Computed values

Ba2Bi3 [Immm] | r2SCAN+rVV10 | solar absorptivity of a planar surface 52 % | localised surface plasmon Q factor (−ε$_{1}$/ε$_{2}$) for 633 nm light 0.00 | reflectance (633 nm) 52 %
monoclinic Cu$_{3}$Si$_{5}$P$_{8}$ [C2, no. 5] | PBEsol, at 300 K with vibrations | V(300 K) from PBEsol including phonons 17.74 A^3/atom
Pb(SCN)Cl [P-1], gap: HSE06, wavelength: 589, thickness: 500 | HSE06, changed by as much as spin-orbit coupling changes PBE's | calculated band-gap energy (incl. SOC) 3.20 eV
orthorhombic CsIO$_{2}$ [Amm2, no. 38] | r2SCAN+rVV10 | formation enthalpy -0.94 eV per atom
orthorhombic Cs$_{2}$GeCl$_{4}$ [Pnma, no. 62] | r2SCAN+rVV10 | density ρ 3.44 g cm⁻³ | energy relative to competing phases 18 meV per atom | atomisation energy per atom 3.35 eV per atom
trigonal Hf$_{2}$BCl$_{2}$ [P$\bar{3}$m1, no. 164] | r2SCAN+rVV10 | density ρ 7.83 g cm⁻³ | energy relative to competing phases -83 meV per atom | atomisation energy per atom 6.08 eV per atom | DOS at the Fermi level 0.20 per eV per atom
hexagonal KLiAl$_{2}$Sb$_{2}$ [P$\bar{6}$m2, no. 187] | r2SCAN+rVV10 | m$_{h}$* along the heaviest direction 1.05 mₑ | energy separation between the highest and second-highest valence bands at the VBM k-point 1.10 eV | smallest vertical gap to the next band up among states near the conduction band edge 0.45 eV | minimum same-k energy spacing between the topmost valence band and the next near the valence band maximum 0.90 eV
orthorhombic ScPd$_{5}$H$_{4}$ [Cmmm, no. 65] | GGA-PBEsol | phonon-limited resistivity along the most conductive direction at 300 K 29.44 μΩ cm | electrical resistivity anisotropy ratio (max/min) 1.84 | electron-phonon resistivity at 77 K in the Ziman approximation 3.66 μΩ cm | temperature coefficient of the phonon-limited resistivity at 300 K 0.514 % per K | τ$_{Drude}$(300 K) 10.7 fs | plasma frequency (PBEsol) 3.31 eV
tetragonal BaB$_{2}$C$_{2}$ [I4/mcm, no. 140], start: HSE06 | G₀W₀@HSE06 | lowest direct HSE06+G0W0 bandgap 1.19 eV | minimum direct gap minus fundamental gap (G0W0 on HSE06) 0.51 eV
rhombohedral Cs$_{2}$Na$_{2}$BaSb$_{2}$ [R$\bar{3}$m, no. 166] | r2SCAN+rVV10 | magnetic moment per atom 0.00 Bohr magnetons per atom
tetragonal Re$_{2}$BeAl [P4mm, no. 99] | GGA-PBEsol | Allen–Dynes logarithmic average frequency 19.8 meV | λ$_{L}$ (clean limit) 58 nm | superconducting coherence length in the clean limit 3466 nm | product λ⟨ω²⟩ of EPC constant and mean square phonon frequency 250 meV²
monoclinic LiSbSiO$_{5}$ [Cc, no. 9] | r²SCAN | volume per atom 11.6 A^3/atom
orthorhombic Ra$_{5}$Ba [Cmmm, no. 65] | PBEsol with the coupling to phonons | Sommerfeld coefficient 18.50 mJ/(mol K²)
orthorhombic KCaBr$_{3}$ [Cmcm, no. 63] | HSE06 | calculated band gap 5.79 eV
monoclinic NbS$_{2}$Br$_{2}$ [C2/m, no. 12] | r2SCAN+rVV10 | magnetic moment per atom 0.00 Bohr magnetons per atom
PrInO3 [Pnma] | r²SCAN | low-frequency dielectric constant 20.3